Simulation summary

DFT-PBEsol predicts that ordered HfSi0.5Sn0.5 (P2_1/m, monoclinic) has a shortest distance between two atoms of 2.486 Å.
DFT-PBEsol gives B2NAs (C2/m, monoclinic) a shortest distance between two atoms of 1.442 Å.
DFT-PBEsol predicts that Au3CuSn4 (C2/m, monoclinic) has a shortest distance between two atoms of 2.604 Å.
DFT-PBE predicts that Hf6C5 (C2/m, monoclinic) has a shortest distance between two atoms of 2.227 Å.
DFT (r2SCAN) gives ZrO2 (C2/m, monoclinic) a shortest distance between two atoms of 1.928 Å.
DFT (r2SCAN) predicts that CuP2 (P2_1/c, monoclinic) has a shortest distance between two atoms of 2.197 Å.
DFT-PBEsol gives YSc2In3N6 (C2/m, monoclinic) a shortest distance between two atoms of 2.191 Å.
DFT-PBEsol gives CsGaSe3 (P2_1/c, monoclinic) a shortest distance between two atoms of 2.382 Å.
DFT-PBEsol predicts that Sc2AlInN4 (Cm, monoclinic) has a shortest distance between two atoms of 2.095 Å.
DFT-PBE predicts that GaAlS3 (C2/m, monoclinic) has a shortest distance between two atoms of 2.282 Å.
DFT-PBE predicts that TaAsP (P2/m, monoclinic) has a shortest distance between two atoms of 2.280 Å.
DFT (r2SCAN) predicts that ordered Ta0.75Nb0.25C (C2/m, monoclinic) has a shortest distance between two atoms of 2.225 Å.
DFT (r2SCAN) gives Hf6CN5 (C2/m, monoclinic) a shortest distance between two atoms of 2.226 Å.
DFT-PBE gives Sn2Si3CGe4 (Cm, monoclinic) a shortest distance between two atoms of 1.916 Å.
DFT-PBE gives KNiS2 (C2/c) a shortest distance between two atoms of 2.166 Å.
DFT-PBE predicts that Bi3Sb (Cm, monoclinic) has a shortest distance between two atoms of 3.029 Å.
DFT-PBEsol gives a (0 0 1)-oriented B1 LiCl surface (12.7 Å thick film) (remark: doubtful) a shortest distance between two atoms of 2.438 Å.
DFT-PBEsol gives CdZn3O4 (Cm) a shortest distance between two atoms of 1.945 Å.
DFT-PBE predicts that ZnSeO4 (P2/c, monoclinic) has a shortest distance between two atoms of 1.728 Å.
DFT (LDA) predicts that NbAs2 (C2/m, monoclinic) has a shortest distance between two atoms of 2.435 Å.
DFT-PBEsol predicts that Fe4Co (C2/m, monoclinic) (remark: doubtful) has a shortest distance between two atoms of 2.401 Å.
DFT (r2SCAN) predicts that Al5PAs3Sb (Cm, monoclinic) has a shortest distance between two atoms of 2.385 Å.
DFT-PBEsol gives SnGeTe2 (Cm) a shortest distance between two atoms of 2.872 Å.
DFT-PBEsol gives ordered InAs0.5Sb0.5 (Cm, monoclinic) a shortest distance between two atoms of 2.787 Å.
DFT-PBE gives Pt3Se4Te2 (C2/m, monoclinic) a shortest distance between two atoms of 2.543 Å.
DFT-PBE predicts that ScAl3N4 (Cm) has a shortest distance between two atoms of 1.877 Å.
DFT-PBEsol predicts that Al2B2As3Sb (Cm, monoclinic) has a shortest distance between two atoms of 2.088 Å.
DFT (LDA) gives MgZn2S3 (Cc, monoclinic) a shortest distance between two atoms of 2.295 Å.
DFT-PBEsol gives ordered Mg0.8Zn0.2O (C2/m, monoclinic) a shortest distance between two atoms of 2.095 Å.
DFT (LDA) gives YSc5N6 (C2/m, monoclinic) a shortest distance between two atoms of 2.183 Å.
DFT-PBE predicts that W2MoSi6 (C2/m, monoclinic) has a shortest distance between two atoms of 2.596 Å.
DFT-PBEsol predicts that PdNiGe2 (P21/m) has a shortest distance between two atoms of 2.325 Å.